orthorhombic Br1 I5 Mo1 Rb2 in Fmm2; r2SCAN+U+rVV10; dNN(Mo–Br): 2.55 angstrom; dNN(Mo–I): 2.79 angstrom; dNN(Rb–I): 3.77 angstrom
triclinic Br8 H2 Pu1 Rb1 in P-1; r2SCAN+rVV10; EFG Vzz (Rb): -1.11 ×10²¹ V/m²; Rb-site field-gradient asymmetry parameter: 0.29; magnitude of e²qQ/h at the Rb site: 3.57 MHz; max. NQR freq. (Rb): 1.81 MHz; EFG Vzz (H): 1.60 ×10²¹ V/m²; H-site field-gradient asymmetry parameter: 0.02
monoclinic K2 Mn1 O7 P2 in P2_1/c; r2SCAN+U shifted to the HSE06 gap; static refractive index n(0): 1.61; optical dielectric constant: 2.59; refractive index at 589 nm: 1.62; Δn(λ → ∞): 0.024; birefringence at 589 nm: 0.025; Abbe number: 73
monoclinic Ge3 La6 S2 Se1 in C2/m; r2SCAN+rVV10; heat of formation: -1.70 eV per atom
tetragonal Al1 Ca2 Mg1 in P4/mmm; DFT-r2SCAN; volume: 28.2 Å³ per atom
FeThI in P-3m1; r2SCAN+rVV10; heat of formation: -0.64 eV per atom
monoclinic Ca2 Cu1 Ge1 in P2_1/m; DFT-r2SCAN; DOS(EF): 0.50 per eV per atom
monoclinic As2 Mo1 S1 in C2/m; DFT-r2SCAN; magnitude of e²qQ/h at the S site: 7.33 MHz; max. NQR freq. (S): 3.67 MHz